{"formula": "4H-silicon carbide", "case": "Nb substituting for Si, 4H polytype, charge -1, spin 1, on the quasi-cubic site of Si, about C3v symmetry, nucleus: Si with 4 C at 1.85 to 1.91 Å, 3.3 Å from the atom with the most spin, mean of 3 alike", "xc": "PBEsol on HSE06 geometries", "site spin magnetisation (Voronoi-cell integration) [electrons]": 0.019}
{"formula": "baddeleyite-type hafnium oxide", "case": "defect pair of W substituting for Hf and Al substituting for Hf, charge -2, spin 3/2, about C1 symmetry, nucleus: Hf with 7 O at 1.99 to 2.29 Å, 3.83 Å from the atom with the most spin", "xc": "DD-PBE0 on HSE06 geometries", "site spin magnetisation (Voronoi-cell integration) [electrons]": 0.028}
{"formula": "diamond cubic silicon", "case": "defect pair of a substitutional Te dopant and a substitutional Sn dopant, charge +1, spin 1/2, about C3v symmetry, nucleus: Si with 4 Si at 2.35 to 2.36 Å, 5.74 Å from the atom with the most spin, mean of 3 alike", "xc": "HSE06 hybrid DFT", "remark": "probably depends on the cell's size", "site spin magnetisation (Voronoi-cell integration) [electrons]": 0.004, "s contribution to the site's PAW-sphere spin magnetisation [electrons]": 0.002, "N_p↑ − N_p↓ in the atom's PAW sphere [electrons]": 0.001}